DFT results

Formula; Space group; Theory; θD^el [K]
MgBaAsH; P4/nmm, no. 129; hybrid DFT (HSE06); 288.2